Simulation summary

crystal, symmetry, system, functional, remark, result
bare Mo(110), -, "N atom (bonded to 2 H and C, and to Mo of the surface) of intact adsorbed BuNH2, coverage 0.89 per nm²", r2SCAN ΔSCF on r2SCAN+rVV10 geometries, "its lab check passed, but had no case like this", "core-level N 1s binding energy (from the Fermi level, calibrated to one measured line) 399.99 eV"
rutile TiO2 with 2 Al for Ti and 1 O vacancy in 8 formula units, -, "lowest arrangement found, (110) film at +1% biaxial strain, space group Cm", DD-PBE0 on r2SCAN+rVV10 geometries, not checked against measurements, computed band gap 3.8 eV
amorphous InGaZnO4, -, "Ga atom (neighbours O at 1.78, 1.85 and 1.87 Å; nearest metal Zn at 2.81 Å; 1.7 Å from the defect) with the most spin in its sphere at an O vacancy (charge +1; the missing O was bonded to 2 In, 1 Ga and 1 Zn; nearest metals Ga at 1.7 Å, In at 2.4 Å, Zn at 2.6 Å, In at 2.8 Å and Zn at 3.2 Å)", DFT-r2SCAN, a learned potential made the glass; this form is never the stable one in HSE06, net s spin on the atom (in its PAW sphere) 0.082 electrons; net p spin on the atom (in its PAW sphere) 0.093 electrons; net d spin on the atom (in its PAW sphere) 0.008 electrons
cell of 16 MgO formula units in the NaCl structure with 2 Be substituting for Mg, -, "one quasi-random cell, stress-free, space group Cm, pseudocubic axes a ≤ b ≤ c", r2SCAN+rVV10, not checked against measurements, lattice constant a 4.163 Å; lattice constant b 4.163 Å; lattice constant c 4.179 Å; volume per formula unit 18.11 Å³; largest deviation of a cell angle from 90° 0.6 degrees
outward diffusion of C at the Al/Sc-terminated Al3Sc(111) surface, -, "1.1 C atoms/nm², from its most stable site up to 2.15 Å deep to that on the surface", r2SCAN+rVV10 on rescaled rev-vdW-DF2 geometries, not checked against measurements, overall barrier (without zero-point energy) 1.29 eV
Nb, "Im-3m, #229", "Be replacing Nb at the coherent twin interface with (112) twin plane, after sliding sideways from the ideal structure", DFT-r2SCAN, -, Bader charge of Be (on the site nearest the fault plane) -0.08 e; distance from Be to its nearest atom (on the site nearest the fault plane) 2.746 Å; Bader charge of Be (far from the fault) -0.12 e; distance from Be to its nearest atom (far from the fault) 2.793 Å; relaxation volume (far from the fault) -7.4 Å³
α-quartz SiO2, "P3_221, #154", "nitrogen incorporated on the oxygen sublattice next to nitrogen incorporated on the oxygen sublattice, charge +1, spin 1/2, about C1 symmetry, nucleus: Si with 3 O at 1.59 to 1.62 Å and 1 N at 1.87 Å, 1.87 Å from the atom with the most spin", DFT-HSE06, the isotropic part lacks core polarization, isotropic ²⁹Si hyperfine coupling a 11.6 MHz; axial ²⁹Si hyperfine coupling b (A∥ = a + 2b) -1.53 MHz
bare Ru(0001), -, "band of the antisymmetric B-Cl stretch of Cl bonded to B and Ru (mixed with the Ru-B stretch of B bonded to two Cl and three Ru; one mode per cell) at the reacting site after the step BCl3 → BCl2* + Cl*, 1.0 nm² cell", rev-vdW-DF2, the product may have lower forms, mean length of the stretching bonds 1.883 Å
Li atom inserted into amorphous SiOCN containing 11% H, -, "charge +1, mean over cells", DFT-r2SCAN, not checked against measurements; the glass is a bond-switching model, barrier to migrate 10 Å from its lowest site 0.89 eV
wurtzite GaN containing 16.7 at.% lutetium relative to total cations, -, "stress-free, one quasi-random Ga40Lu8N48 cell, uniform polarization reversal through the layered hexagonal structure", DFT-PBEsol, the same calculation in r2SCAN+rVV10 missed its lab check; real films switch at far lower fields, intrinsic coercive field from the path's steepest slope (forward) 29.3 MV/cm; intrinsic coercive field from the path's steepest slope (backward) 29.3 MV/cm
"Br-adsorbed Cu(100) (θ = 15.8 Br/nm², initially adsorbate-free surface)", -, "removal of one surface atom as CuBr2(g), 1.01 nm² cell", rev-vdW-DF2//r2SCAN+rVV10, "not checked against measurements; a rebuilt layer, which a real surface needn't reach; an upper bound", "removal energy (at the easiest site found, with any ligands taken from the surface) 2.20 eV"
a-In–Ga–Zn–O with cation ratio In:Ga:Zn = 5:1:6, -, "Zn atom (bonded to 4 O; 3.58 Å from the defect) at an O vacancy holding one H (charge +1; as H on metal; the missing O was bonded to 1 In, 1 Ga and 1 Zn; nearest metals Ga at 1.8 Å, Zn at 2.0 Å, In at 2.5 Å, Zn at 3.3 Å and In at 3.8 Å)", DFT-r2SCAN, such values missed their lab check; a learned potential made the glass, quadrupole coupling C_Q of ⁶⁷Zn 16.3 MHz; field-gradient asymmetry η 0.63
zinc-blende BP, F-43m, "interstitial Cr, with the pure elements as reservoirs", r2SCAN with HSE06 band edges, a lower state may be missing; not checked against measurements, formation energy with Fermi level in mid gap 4.11 eV; most stable charge with Fermi level in mid gap 0.00 e
gas-phase ion-pair formation e⁻ + AlMe3(SMe2) → AlMe3⁻ + Me2S⁺ + e⁻, -, -, ωB97M-V//ωB97X-D3(BJ), not checked against measurements, thermochemical threshold energy at 0 K 9.47 eV
bond scission in Ta(CH3)2Cl* to give Ta(CH3)Cl* and CH3* on the N-terminated ε-TaN(10-11) slab, -, -, rev-vdW-DF2, -, Ta-C distance in the transition state (breaking bond) 3.08 Å; magnitude of the transition state's imaginary frequency (rigid slab) 93 cm-1; net Bader charge on the adsorbate in the transition state 0.09 e; zero-point correction to the forward barrier -0.03 eV
m-HfO2, -, "mercury incorporated on the hafnium sublattice, net spin 1 μB at charge -1 and 0 μB at charge -2", DFT-r2SCAN, this method missed its lab check, transition level above valence band (-1/-2) 0.92 eV; transition level below conduction band (-1/-2) 3.66 eV